| compound | space group | case | method | remark | E_f [eV] |
|---|---|---|---|---|---|
| BiPd | P6_3/mmc, #194 | neutral Pd-on-Bi antisite, supercell of 32 atoms, under palladium-rich conditions | DFT (PBE) | doubtful: it includes the strain energy of another functional's geometry | 0.30 |
| magnesium antimonide (Mg3Sb2) | P-3m1, #164 | neutral interstitial Cu, supercell of 30 atoms, under antimony-rich conditions | DFT (PBEsol) | doubtful: it includes the strain energy of another functional's geometry | 0.74 |
| Hf6NiSb2 | P31m, #157 | neutral vacancy on the Sb sublattice, 27-atom supercell, referenced to the pure elements | PET-OMat-S (machine-learned potential) | - | 3.34 |
| HfAgGa2 | P4/mmm, #123 | neutral vacancy on the Ga sublattice, 32-atom supercell, referenced to the pure elements | DFT (PBE) | - | 1.67 |
| Mg4GeSiO8 | Ima2, #46 | neutral vacancy on the O sublattice (site 5 of 6), 28-atom supercell, referenced to the pure elements | DFT (PBE) | - | 6.58 |
| mercurous sulfate (Hg2SO4) | P2/c, #13 | neutral vacancy on the O sublattice (site 1 of 2), 28-atom supercell, referenced to the pure elements | rev-vdW-DF2 | - | 2.36 |
| NbSnS4 | P2/m, #10 | neutral Sn self-interstitial, 24-atom supercell, referenced to the pure elements | DFT (PBE) | doubtful: it includes the strain energy of another functional's geometry | 0.74 |
| Li2GaAlO4 | C2/m, #12 | neutral vacancy on the Al sublattice, 32-atom supercell, referenced to the pure elements | DFT (LDA) | doubtful: it includes the strain energy of another functional's geometry | 12.38 |